Calculated properties

| crystal | symmetry | case | theory | remark | result |
|---|---|---|---|---|---|
| amorphous SiO2 with 4.1 OH per nm² | - | surface O atom (bonded to Si, and to Sn of the adsorbate; 0.1 Å above the adsorbate-free surface's top heavy atom; one of 2 alike) beside the adsorbed product of the step O-H* + O-SnCl3* → (O)2SnCl2* + HCl (earlier: SnCl4 binds at O-H and loses Cl as HCl), coverage 0.69 per nm² | r2SCAN on r2SCAN+rVV10 geometries | one small patch, and a learned potential made the glass; the surface is metastable, as it has a lower form; the product may have lower forms | Bader charge on O in the ground state -1.43 e; Bader charge on core-ionised O, counting the hole's positive charge -0.81 e; max–min spread in initial-state O 1s chemical shifts among like atoms 0.15 eV |
| baddeleyite-type HfO2 | - | Zr–Cu complex (Zr_Hf–Cu_i), in the q = -1 charge state | r²SCAN | - | Bader effective charge of an individual O atom at a distance of 3.0 Å from the defect center -1.37 e; Bader effective charge of an individual O atom at a distance of 3.1 Å from the defect center -1.35 e; Bader effective charge of an individual Hf atom at a distance of 3.1 Å from the defect center 2.59 e; Bader effective charge of an individual O atom at a distance of 3.2 Å from the defect center -1.30 e; q_Bader(O) averaged over 2 atoms 3.4 Å from the defect center -1.36 e; Bader effective charge of an individual O atom at a distance of 3.5 Å from the defect center -1.31 e |
| hydroxylated hexagonal La2O3(0001), with 10.0 OH per nm² | - | O atom (bonded to C, and to La of the surface; accepting an H bond from O) of intact adsorbed acetylacetone (enol), coverage 0.83 per nm² | r2SCAN on r2SCAN+rVV10 geometries | one of several forms of this termination; the surface is metastable, as it has a lower form; at best metastable, as a reacted form is lower; a bond of the surface opens; a little less sure, as it converged slowly | Bader charge on core-ionised O, counting the hole's positive charge -0.75 e; Bader electron gain ΔN of the adsorbate in response to core ionization (overestimates the transferred charge) 0.19 |
| hydroxylated m-ZrO2(-111) slab with 4.5 bridge-bonded OH per nm² of surface | - | O atom (in C9H17N2O3Zr; bonded to 2 O) of the adsorbed product of the step O-Zr(C5H5)(NMe2)2* + O3 → O-Zr(C5H5)(NMe2)(NMeCH2-OOOH)* (earlier: ZrCp(NMe2)3 binds at O-H and loses NMe2 as HNMe2), surface concentration Γ = 0.75 nm⁻² | r2SCAN on r2SCAN+rVV10 geometries | the product may have lower forms; less sure, as electrons probably drifted into a level that the hole pulls down | Bader charge on core-ionised O, counting the hole's positive charge -0.01 e; Bader electron gain ΔN of the adsorbate in response to core ionization (overestimates the transferred charge) 0.30 |
| β-Ga2O3 | - | Zr–H complex (Zr_Ga–H_i), charge 0, on the Ga site with 6 O at 1.94 to 2.07 Å, atom: O with 2 Ga at 1.86 Å and 1 Zr at 2.07 Å, 2.1 Å from the defect | r²SCAN | - | ground-state Bader charge of O -1.31 e; change in O Bader charge relative to the perfect crystal -0.01 e |
| hydroxylated α-Al2O3(0001) termination with 15.3 μ-OH/nm² | - | O atom (bonded to C and Ta; accepting 2 H bonds from O; one of 5 alike) of intact adsorbed Ta(OEt)5, surface concentration Γ = 0.73 nm⁻² | r2SCAN on r2SCAN+rVV10 geometries | - | Bader charge on O in the ground state -1.20 e; Bader charge on core-ionised O, counting the hole's positive charge -0.72 e; Bader electron gain ΔN of the adsorbate in response to core ionization (overestimates the transferred charge) 0.12; max–min spread in initial-state O 1s chemical shifts among like atoms 0.49 eV |
| hafnium zirconium oxide HfZrO4 | Pc | Ta–vacancy complex (Ta_Hf–V_O), polar orthorhombic phase, alternating Hf/Zr (001) layers, charge state +3, O site coordinated by 2 Hf (2.13–2.25 Å) and 2 Zr (2.13–2.26 Å) | r²SCAN | - | Bader effective charge of an individual O atom at a distance of 5.0 Å from the defect center -1.29 e |